Crystal, Space group, System, Functional, Remark, Result
H-terminated Ge(100)-(2×1) (one H per dimer atom), -, "F atom (in ClFH; bonded to Cl) of reacted ClF3 (split into ClF (on H) and 2 × F (on Ge)), surface coverage 0.78 nm⁻²", r²SCAN ΔSCF on r²SCAN+rVV10 geometries, "not checked against measurements; other products may be lower; less sure, as electrons probably drifted into a level that the hole pulls down", "F 1s core-level shift vs. the mean of the 3 F atoms bonded to Cl in gas-phase ClF₃ -6.33 eV; final-state part of the F 1s XPS binding-energy shift relative to F bonded to Cl in isolated ClF₃, mean over 3 such atoms -3.28 eV"
wurtzite aluminum nitride, #186, "Ti-for-Al substitution (TiAl), q = +1", r²SCAN + T-matrix, not checked against measurements; the defect's scattering is probably a little low; a charged defect's resonance can depend on the cell's size, "ν_res, lowest resonant scattering frequency of phonons, sharp or broad, from phase shifts 6.5 THz"
monoclinic gallium oxide, -, "H–Li defect pair (Hᵢ–Li_Ga), charge 0, spin 1/2, on the Ga site with 4 O at a mean 1.84 Å, about C1 symmetry, nucleus: Ga with 4 O at 1.82 to 1.86 Å, 3.3 Å from the atom with the most spin", DD-PBE0 on HSE06 geometries, the isotropic part lacks core polarization, A_iso(⁶⁹Ga) -15.5 MHz; Ga-69 dipolar hyperfine constant A_dip (A∥ = A_iso + 2A_dip) 0.47 MHz
hafnium diselenide(101̄0) surface, #164, "1T, slab thickness 16.2 Å, relaxed in 1×1, interplanar spacing at the cut 1.08 Å, Se outermost on both surfaces, for Hf lying 1.41 Å under the outermost atom", r²SCAN+rVV10, -, vertical shift from the bulk lattice site (positive towards the vacuum) -0.09 angstrom; magnitude of the lateral shift from the unrelaxed bulk position 0.28 angstrom; partial charge from Bader analysis 1.99 e; shortest hafnium-selenium distance 2.551 angstrom
CaMgSi₂O₆ with an amorphous structure, -, "reaction Ca-O + NH3 → Ca-NH2 + H-O of one molecule with one Ca-O bond, at one 2.44 Å bond picked as typical, with the attacked Ca bonded to 5 O, and the leaving O to 1 Si, 1 Mg and 2 Ca at angles of 90°, 95° and 123° to the bond, at the transition state", r²SCAN+rVV10, a learned potential made the glass; other bonds change too; a higher saddle may lie on the way, magnitude of the imaginary frequency with all other glass atoms fixed 208 cm^-1; leaving-group distance d(Ca–O_lg) at the attacked Ca 2.99 angstrom; Ca–N_mol distance at the attacked Ca 2.32 angstrom; internuclear distance r from the transferred H to the N of the attacking molecule 1.69 angstrom; distance of the transferred hydrogen atom from the leaving oxygen atom 1.09 angstrom
amorphous indium zinc oxide with an atomic In:Zn ratio of 2:1, -, "In atom (bonded to 5 O; to 6 O without the defect; 2.93 Å from the defect) at an O vacancy (charge 0; the missing O was bonded to 3 In and 1 Zn; nearest metals In at 1.6 Å, Zn at 1.8 Å, In at 2.0 Å, In at 2.9 Å and In at 3.7 Å)", HSE06 on r²SCAN geometries, "such values missed their lab check, which had only other elements; a learned potential made the glass; includes a lasting rearrangement of the glass", ¹¹⁵In NMR quadrupolar coupling parameter C_Q 327 MHz
a-SiO₂ (4.1 F/nm²), -, "N atom (in C8H24MoN4; bonded to 2 C and Mo; one of 3 alike) of reacted Mo(NMe2)4 (inserted into a surface Si-O bond), surface coverage 0.69 nm⁻²", PBEsol ΔSCF on r²SCAN+rVV10 geometries, "not checked against measurements; one small patch, and a learned potential made the glass; the surface is metastable, as it has a lower form; other products may be lower", core-level N 1s binding-energy shift relative to N bonded to 2 C and Mo in gaseous Mo(NMe2)4 0.08 eV
the reaction H2O* → OH* + H* on Mo(321) precovered with 7.2 Br per nm², -, 1.11 nm² cell, harmonic transition-state theory on RPBE//rev-vdW-DF2, -, "log10(k1/s⁻¹), forward step, T = 200 °C 7.4; log10(k1/s⁻¹), forward step, T = 300 °C 8.3; log10(k1/s⁻¹), forward step, T = 400 °C 9.0; base-10 logarithm of the per-site reverse rate constant in s⁻¹ at 300 °C and unit coverages -0.4"
an As vacancy near the interface of pseudomorphic In0.5Al0.5As on In0.5Ga0.5As(001), -, "3.7 Å into the In0.5Ga0.5As from interface 1, at a site bonded to 2 Ga + 2 In", HISS, one site in one model; not converged with the cell's size; the same calculation in HSE06 missed its lab check, "effective correlation energy U (negative for negative-U behavior), charge state 0 -0.02 eV; effective correlation energy U (negative for negative-U behavior), charge state -1 0.46 eV"
tungsten, #223, "vacancy-assisted Fe migration, W-site substitutional–vacancy pair, vacancy also on the W site", RPBE on r²SCAN geometries, not checked against measurements, "migration barrier in all three dimensions 2.79 eV; highest saddle-point energy for solute jumps, relative to the most stable solute–vacancy pair 2.27 eV; Eb(solute–vacancy), with Eb > 0 for attraction 0.05 eV"
chlorine diffusion along the Σ5 (210)[001] symmetric tilt grain boundary in fcc copper, -, -, r2SCAN meta-GGA, this method missed its lab check; may depend on the cell's width, "activation energy difference relative to bulk diffusion, along the easiest direction -0.44 eV; lowest grain-boundary diffusion activation energy relative to bulk, including the segregation energy -1.81 eV"
CO₂ adsorbed on Ir(111) with a precoverage of 3.9 CO nm⁻², -, lateral cell area: 1.03 nm², rev-vdW-DF2, this method missed its lab check on clean surfaces, adsorption energy ΔE_ads (exothermic negative) -0.18 eV; coverage-induced change in adsorption energy from the clean surface (positive if weaker) -0.01 eV
wurtzite gallium nitride, #186, "Si–Fe defect pair (SiGa–FeGa), charge +1, spin 5/2, about C1 symmetry, nucleus: Ga with 4 N at 1.93 to 2.01 Å, 3.15 Å from the atom with the most spin", PBEsol on HSE06 geometries, -, ⁶⁹Ga nuclear quadrupole coupling eQV_zz/h 14.4 MHz; atomic spin population (Voronoi partitioning) 0.015 electrons
non-crystalline In–Ga–Zn oxide with [In]:[Ga]:[Zn] = 1:4:1, -, "Ga atom (bonded to 5 O; to 4 O without the defect; 3.81 Å from the defect) at interstitial H (charge -1; as H on metal; nearest metals Ga at 1.6 Å, Zn at 1.8 Å, Ga at 2.8 Å, Ga at 2.9 Å and Ga at 3.0 Å)", LAK on r²SCAN geometries, such values missed their lab check; a learned potential made the glass; usually not the lowest form at this charge, quadrupole interaction constant C_Q of the ⁷¹Ga nucleus -20.8 MHz
"4H-SiC(0001), with one OH on each top Si atom", -, "ordered monolayer of the aminosilane C10H16F9NSi (O-H* + R-SiMe2(NMe2) → O-SiMe2R* + HNMe2, R = 1H,1H,2H,2H-perfluorohexyl), 2.04 molecules per nm², 1 per cell", BEEF-vdW on rev-vdW-DF2 geometries, "this kind of calculation missed its lab check; on the hexagonally stacked one of this polytype's two terraces; such changes were mostly too negative; the uncoated slab has two close forms, which differ in work function", "ΔΦ (vacuum level shift, no band bending) 0.53 eV"
the reactant complex of the gas-phase abstraction Al(N(CH3)2)3 + Br → Al(CH3NCH2)(N(CH3)2)2 + HBr, -, doublet, r²SCAN-D4//ωB97X-D3(BJ), not checked against measurements, "H(298 K) − ΣH(free reactants, 298 K) -243.4 kJ/mol"
clean TiC(100), -, "etch step CCl4(g) → CCl3 (on 2 Ti) + Cl (on 1 Ti), where the CCl3 is held only through its Cl, with no bond from its C to the surface (CCl4 breaking its C-Cl bond), A = 1.21 nm² per surface cell", RPBE//r²SCAN+rVV10, not checked against measurements, "adsorption energy of the reactant in the initial state, negative when bound 0.32 eV; reaction energy referenced to the separated reactants 0.64 eV; relative energy of the most energetically favourable product found for the same dissociation (separated reactants taken as zero, bonding possibly unlike that in the equation) 0.40 eV"
"Ru(0001), with a quarter layer of O in hcp hollows (2×2)", -, "band of the C-H stretch of CH3 bonded to N (the highest in wavenumber of 3 such; 3 modes per cell) at the reacting site after the step Ti(NMe2)4 → Ti(NMe2)3* + NMe2*, A_cell = 1.0 nm²", r²SCAN+rVV10, such values missed their lab check in r2SCAN+rVV10; the product may have lower forms, intensity-weighted average harmonic wavenumber 2984 cm^-1; fundamental frequency in the Morse oscillator model 2829 cm^-1; harmonic band position after H → D exchange 2184 cm^-1
SiO₂/4H-SiC (polar faces), -, C atom (bonded to 2 H at 1.08 to 1.10 Å and 2 Si at 1.95 to 1.98 Å; bonded to the added H; 0.7 Å into the amorphous SiO2 from the interface at the Si face (0001) of 4H-SiC) at interstitial H (charge +1; 1.1 Å into the amorphous SiO2 from the interface at the Si face (0001) of 4H-SiC) in a stack, r²SCAN ΔSCF on HSE06 geometries, atoms' shifts narrowly missed their lab check; one small model of the interface; includes this model's interface dipole, C 1s binding energy shift with respect to the average in the interior of defect-free 4H-SiC 0.97 eV
a-HfO₂ (6.7 OH/nm²), -, "C atom (in C4H13HfN2O; bonded to 3 H and N; one of 4 alike) of the adsorbed product of the step O-Hf(NMe2)3* + H2O → O-Hf(NMe2)2(OH)* + HNMe2 (earlier: Hf(NMe2)4 binds at O-H and loses NMe2 as HNMe2), surface coverage 0.84 nm⁻²", PBEsol ΔSCF on r²SCAN+rVV10 geometries, "not checked against measurements; one small patch, and a learned potential made the glass; the product may have lower forms", "core-level shift of C 1s, referenced to C bonded to 3 H and N in isolated Hf(NMe2)4, mean of 8 such atoms -0.97 eV"
the reactant complex of the gas-phase reaction Mo(N(CH3)2)4 + cyclo[NHSiH2NHSiH2] → Mo(cyclo[NSiH2NHSiH2])(N(CH3)2)3 + HN(CH3)2, -, singlet; second reactant: a molecular model of a silazane ring of two Si; surface modeled: silicon nitride, ωB97X-V, -, hydrogen–nitrogen distance for the bond that the reaction forms 2.70 angstrom; Mayer bond order (MBO) of the H–N bond created during the reaction 0.00
gaseous YCl3(NMe3), -, name: trichloro(trimethylamine)yttrium, binary-encounter-Bethe (BEB) theory on Hartree-Fock orbitals with an ωB97M-V threshold, not checked against measurements, electron-impact TICS at 12 eV 0.161 Å²; electron-impact TICS at 15 eV 2.76 Å²; electron-impact TICS at 20 eV 7.87 Å²; electron-impact TICS at 30 eV 15.1 Å²; electron-impact TICS at 50 eV 21.2 Å²; electron-impact TICS at 70 eV 22.6 Å²
amorphous indium zinc oxide with an atomic In:Zn ratio of 1:1, -, "O atom (neighbours Zn at 1.92 Å (which has 4 O), Zn at 2.00 Å (5 O), In at 2.09 Å (5 O), Zn at 2.16 Å (6 O)), quenched sample no. 6, free of defects", r²SCAN ΔSCF, not checked against measurements; a learned potential made the glass, O 1s BE shift vs. mean O BE of the defect-free film -0.20 eV
intermediate in the aqueous cleavage of the Si-O bond of Si(CH3)(OH)2-OSiH3 (a cluster model of a low-k organosilicate) by acid hydrolysis with H3O⁺, -, "1 further explicit water, etchant at 1 mol/L, associative path; at this point: adduct", B3LYP-D4/C-PCM, -, r(Si–O_leaving) 1.860 angstrom
gaseous CoCl2(AsH3), -, name: (arsine)dichlorocobalt, G0W0@ωB97X-D3(BJ)//ωB97X-D3(BJ), not checked against measurements, "binding energy of occupied level 13, counted from the highest, with levels of like energy grouped 12.1 eV; binding energy of occupied level 14, counted from the highest, with levels of like energy grouped 12.7 eV; binding energy of occupied level 15, counted from the highest, with levels of like energy grouped 13.1 eV; binding energy of occupied level 16, counted from the highest, with levels of like energy grouped 13.5 eV; binding energy of occupied level 17, counted from the highest, with levels of like energy grouped 14.0 eV; binding energy of occupied level 18, counted from the highest, with levels of like energy grouped 14.5 eV"
O diffusion along the coincidence interface of Rh(111) with TiN(001), -, "16:11 lattice match, 4.3° rotation, strains of 2.4% and -0.8% in TiN", RPBE, the same calculation in r2SCAN missed its lab check; an idealized interface, "Arrhenius activation energy for diffusion along [1̄01], including any point-defect formation term 1.54 eV; Arrhenius activation energy for diffusion along [12̄1], including any point-defect formation term 1.54 eV; activation energy difference relative to bulk diffusion, along the easiest direction 0.21 eV; lowest grain-boundary diffusion activation energy relative to bulk, including the segregation energy -1.76 eV"
one Cl atom on free-standing graphene with a divacancy, -, where it lands, r²SCAN+rVV10, the spin state depends on the k-mesh, total magnetization 0.00 μ_B
gaseous VH(vinyl)3, -, name: hydridotrivinylvanadium, ωB97X-D3(BJ), -, largest angle subtended at V by C and H 120 °
c-silicon, -, "interstitial Si (Siᵢ), net magnetization 0 μB (q = +2), 1 μB (q = +1)", r2SCAN meta-GGA, "one charge is never the lowest (negative U); such barriers missed their lab check, and real ones can be far lower", "classical hole-capture energy barrier from the crossing of the configuration-coordinate curves, initial charge +1 0.00 eV"
zircon-type hafnium silicate, -, "Si–P defect pair (SiHf–PSi), charge 0, spin 1/2, about C1 symmetry, nucleus: P with 4 O at 1.50 to 1.57 Å, part of the defect, 3.39 Å from the atom with the most spin", HSE06 hybrid DFT, the isotropic part lacks core polarization, ³¹P principal hyperfine coupling constant (smallest in magnitude) -1.94 MHz; middle principal phosphorus-31 HFC value by magnitude -2.02 MHz; ³¹P principal hyperfine coupling constant (largest in magnitude) 3.74 MHz
monoclinic zirconia, -, "Y-for-Zr substitution (YZr), charge 0, spin 1/2, about C1 symmetry, nucleus: O with 2 Zr at 2.17 to 2.19 Å and 1 Y at 2.37 Å, with the most spin", PBEsol on HSE06 geometries, "a lower, rearranged state exists", ¹⁷O Fermi contact term -16.8 MHz; ¹⁷O anisotropic hfi parameter (A∥ − a)/2 -70.6 MHz; e²qQ/h for ¹⁷O -8.08 MHz; atomic spin population (Voronoi partitioning) 0.488 electrons
amorphous gallium zinc oxide with an atomic Ga:Zn ratio of 1:5, -, "Zn atom (neighbours O at 1.97, 1.99 and 2.03 Å; H at 1.56 Å; nearest metal Zn at 2.90 Å; 1.56 Å from the defect) at interstitial H (charge -1; as H on metal; nearest metals Zn at 1.6 Å, Ga at 2.6 Å, Zn at 2.7 Å, Zn at 3.0 Å and Ga at 3.0 Å)", LAK on r²SCAN geometries, such values missed their lab check; a learned potential made the glass; usually not the lowest form at this charge; includes a lasting rearrangement of the glass, ⁶⁷Zn quadrupole coupling constant (C_Q) 28.2 MHz; electric field gradient asymmetry parameter 0.84